Simulation summary

crystal & space group & method & vibrational free energy (50 K) [meV/atom] & vibrational free energy (100 K) [meV/atom] & vibrational free energy (200 K) [meV/atom] & vibrational free energy (298 K) [meV/atom] & vibrational free energy (600 K) [meV/atom] & vibrational free energy (1000 K) [meV/atom] \\
\hline
Li$_{8}$PbO$_{6}$ (lithium lead oxide) & R$\bar{3}$, No. 148 & DFT (r2SCAN) & 72 & 71 & 65 & 52 & -22 & -176 \\
Sc$_{2}$TiO$_{5}$ (scandium titanium oxide) & Cmcm, No. 63 & DFT (r2SCAN) & 71 & 70 & 64 & 50 & -26 & -183 \\
BaNbVO6 & P3 & DFT (r2SCAN) & 67 & 65 & 54 & 35 & -58 & -236 \\
ErCrO$_{4}$ (erbium chromium oxide) & I4$_{1}$22, No. 98 & r²SCAN+U & 69 & 68 & 58 & 40 & -49 & -221 \\